First-principles data

When the iron interstitial (Fe$_\text{i}$) in alpha-alumina in R$\bar{3}$c (in its lowest form at each charge) is calculated with DFT-r2SCAN (remark: the spin is unsure; not checked against measurements), the lowest principal value of the force dipole tensor at defect charge q = +2, Fermi level at the top of the valence band (positive when it dilates the crystal) is 7.0 eV, the intermediate principal double-force moment of the defect (elastic dipole, positive = expansive), charge +2, Fermi level at the top of the valence band is 7.0 eV and the largest principal elastic dipole component, q = +2, Fermi level referenced to and set at the VBM (positive sign for lattice dilation) is 34.6 eV. We ran DFT-r2SCAN on the antimony interstitial (Sb$_\text{i}$) in zinc blende gallium arsenide in F$\bar{4}$3m (in the lowest form on its migration path) (remark: a rival form or path lies close; this method missed its lab check) and found that its lowest principal value of the force dipole tensor at defect charge q = +1, Fermi level at the top of the valence band (positive when it dilates the crystal) is 12.5 eV, its intermediate principal double-force moment of the defect (elastic dipole, positive = expansive), charge +1, Fermi level at the top of the valence band is 15.8 eV and its largest principal elastic dipole component, q = +1, Fermi level referenced to and set at the VBM (positive sign for lattice dilation) is 27.1 eV.